r2SCAN predicts that Mn_Ni in InNi₂O₄ (I4₁/amd, No. 141) (substituted fraction x = 1/8) has a density of states within about 0.4 eV of the Fermi level of 0.248 states/eV per atom, a spin polarisation near the Fermi level of 77.88 %, a net spin moment of the cell of 15 μB and a largest spin moment on one atom of 2.762 μB. PBEsol predicts that neutral Si_Pt (5-fold site) in CuPt₃Sc₂Si₄ (P4̄m2, No. 115) (supercell of 40 atoms) has a density of states within about 0.4 eV of the Fermi level of 0.385 states/eV per atom. PBEsol gives neutral Vac_V (next to 8 Ru) in Ru₆V₅Si (Cmmm, No. 65) (supercell of 36 atoms) a density of states within about 0.4 eV of the Fermi level of 0.930 states/eV per atom. PBEsol predicts that Cd_Au (site 5 of 6) in Ag₂Au₁₀La (P1̄, No. 2) (substituted fraction x = 1/20) has a density of states within about 0.4 eV of the Fermi level of 0.324 states/eV per atom. WC gives Zr₅Te₆ (P3̄m1, No. 164) a density of states within about 0.4 eV of the Fermi level of 0.623 states/eV per atom. HSE06 gives AlGa₂LaMg (I4̄m2, No. 119) a density of states within about 0.4 eV of the Fermi level of 0.362 states/eV per atom. PBEsol predicts that neutral V_Al (site 2 of 3) in Al₃Ni₃PtCo (Pm, No. 6) (supercell of 24 atoms) has a density of states within about 0.4 eV of the Fermi level of 0.740 states/eV per atom. HSE06+D3(BJ) predicts that neutral V_F (site 6 of 6) in AuSb₂F₁₂ (P1̄, No. 2) (supercell of 30 atoms) (remark: doubtful: the average over energy may be far from the value at the Fermi level itself, and can even change the other way) has a density of states within about 0.4 eV of the Fermi level of 0.173 states/eV per atom. r2SCAN predicts that Y_Sc in Ga₅MoSc₂ (I4mm, No. 107) (substituted fraction x = 1/8) has a density of states within about 0.4 eV of the Fermi level of 0.395 states/eV per atom. r2SCAN gives Os substituting for Fe (6-fold site) in Fe3O4 (I41/amd) (1 in 12) a density of states within about 0.4 eV of the Fermi level of 0.492 states/eV per atom, a spin polarisation near the Fermi level of -95.82 % and a largest spin moment on one atom of 3.940 μB. r2SCAN predicts that Ga_In in In₄Ag₂Sc (P4/mmm, No. 123) (substituted fraction x = 1/16) has a density of states within about 0.4 eV of the Fermi level of 0.344 states/eV per atom. PBEsol predicts that Fe₁₇CrGe₆ (C2, No. 5) has a density of states within about 0.4 eV of the Fermi level of 0.916 states/eV per atom, a spin polarisation near the Fermi level of -15.29 % and a largest spin moment on one atom of 2.119 μB.